{"formula": "Ag3SeF2", "sg": "Immm, orthorhombic", "case": "neutral Se vacancy, 30-atom supercell, referenced to the pure elements", "xc": "PET-MAD-S 1.6 (machine-learned potential)", "formation energy [eV]": 1.17}
{"formula": "BaZnGa", "sg": "P-6m2", "case": "neutral Ga interstitial, 24-atom cell, from the pure elements", "xc": "PET-OMat-S (machine-learned potential)", "formation energy [eV]": 0.55}
{"formula": "GaPd2Mg", "sg": "P4/mmm, tetragonal", "case": "neutral Mg-on-Pd antisite defect, 32-atom supercell, referenced to the pure elements", "xc": "PET-MAD-S 1.6 (machine-learned potential)", "formation energy [eV]": 1.22}
{"formula": "BaSrZn2Sn2", "sg": "P-3m1", "case": "neutral Sn vacancy, 24-atom cell, from the pure elements", "xc": "r²SCAN", "formation energy [eV]": 2.53}
{"formula": "B6N3P2As", "sg": "P3m1, trigonal", "case": "neutral As vacancy, 48-atom supercell, referenced to the pure elements", "xc": "LDA", "remark": "doubtful: it includes the strain energy of another functional's geometry", "formation energy [eV]": 2.71}
{"formula": "HfRh2Zn", "sg": "Fm-3m", "case": "neutral H interstitial, 32-atom cell, from the pure elements", "xc": "r2SCAN+SOC", "remark": "doubtful: it includes the strain energy of another functional's geometry", "formation energy [eV]": 0.63}
{"formula": "SnPbAg2Cl6", "sg": "R3, rhombohedral", "case": "neutral Ag-on-Cl antisite defect (site 2 of 2), 30-atom supercell, referenced to the pure elements", "xc": "PET-OMat-S (machine-learned potential)", "formation energy [eV]": 2.89}
{"formula": "AuCu3Al2", "sg": "C2/c", "case": "neutral Al-on-Cu antisite (next to 6 Al, 2 Au and 4 Cu), 48-atom cell, from the pure elements", "xc": "PET-MAD-S 1.6 (machine-learned potential)", "formation energy [eV]": 0.33}
{"formula": "AlMg3Ba2", "sg": "R-3m, rhombohedral", "case": "neutral interstitial Mg, 24-atom supercell, referenced to the pure elements", "xc": "LDA", "remark": "doubtful: it includes the strain energy of another functional's geometry", "formation energy [eV]": 0.61}
{"formula": "Zr3InC", "sg": "C2/m", "case": "neutral Zr vacancy (15-fold site), 30-atom cell, from the pure elements", "xc": "HSE06", "remark": "doubtful: it includes the strain energy of another functional's geometry", "formation energy [eV]": 4.95}
{"formula": "FeSeS", "sg": "P213, cubic", "case": "neutral Se-on-S antisite defect, 24-atom supercell, referenced to the pure elements", "xc": "SevenNet-0 (machine-learned potential)", "formation energy [eV]": 0.43}
{"formula": "Ni2TiSi6", "sg": "P-3m1, trigonal", "case": "neutral Si vacancy (next to 1 Ni, 3 Si and 3 Ti), 36-atom supercell, referenced to the pure elements", "xc": "optB88-vdW", "remark": "doubtful: it includes the strain energy of another functional's geometry", "formation energy [eV]": 0.86}
{"formula": "Ni2Rh5", "sg": "I4/mmm, tetragonal", "case": "neutral Ni vacancy, rhodium-rich, 35 atoms/cell", "xc": "r2SCAN+rVV10", "remark": "doubtful: it includes the strain energy of another functional's geometry", "formation energy [eV]": 1.88}
{"formula": "Ni3AgCu2Sn2", "sg": "P-4m2", "case": "neutral Cu-on-Sn antisite, 32-atom cell, from the pure elements", "xc": "r²SCAN", "formation energy [eV]": 0.51}
{"formula": "HfCo2CSi", "sg": "Cmcm, orthorhombic", "case": "neutral interstitial C, 30-atom supercell, referenced to the pure elements", "xc": "r2SCAN+rVV10", "formation energy [eV]": 2.53}
{"formula": "Ga5Cu6Sc3", "sg": "C2/m, monoclinic", "case": "neutral interstitial Sc, 28-atom supercell, referenced to the pure elements", "xc": "SOGGA", "remark": "doubtful: it includes the strain energy of another functional's geometry", "formation energy [eV]": 0.46}